{"compound": "AsSeBr", "space_group": "P63mc", "method": "QSGW", "computed band-gap energy [eV]": 2.01}
{"compound": "tetragonal Ir3Pt2Al5", "space_group": "P4/mmm", "system": "(001) plane strained biaxially by -1%", "method": "GGA-PBEsol", "electronic density of states near the Fermi level (within about 0.2 eV) [states/eV per atom]": 0.248, "E(ε) − E(0) [meV per atom]": 2.396, "⟨σ∥⟩ (tension positive) [GPa]": -2.712}
{"compound": "rhombohedral FeCuO3", "space_group": "R-3", "method": "rVV10+U", "remark": "doubtful", "computed band-gap energy [eV]": 0.00}
{"compound": "tetragonal NpAsS", "space_group": "P4/nmm", "method": "WC", "electronic density of states near the Fermi level (within about 0.2 eV) [states/eV per atom]": 1.710, "spin polarization ratio near the Fermi energy [%]": 86.56, "maximum local spin moment [Bohr magnetons]": 3.378}
{"compound": "Ag", "space_group": "Fm-3m", "method": "SCC-DFTB (tight binding)", "electronic density of states near the Fermi level (within about 0.2 eV) [states/eV per atom]": 0.338, "Fermi velocity averaged over the Fermi surface [10⁵ m/s]": 11.67}
{"compound": "PdIn2", "space_group": "I4/mcm", "method": "MACE-MPA-0 (machine-learned potential)", "remark": "without LO-TO splitting", "highest Γ-point phonon frequency [cm-1]": 179}
{"compound": "monoclinic NaZnI3", "space_group": "C2/m", "method": "evGW0@r²SCAN", "computed min. direct gap [eV]": 4.656, "median photon energy hν for optical transitions [eV]": 8.454}
{"compound": "hexagonal Zr2NiSi3", "space_group": "P63/mmc", "method": "SevenNet-0 (machine-learned potential)", "remark": "without LO-TO splitting", "highest Γ-point phonon frequency [cm-1]": 353}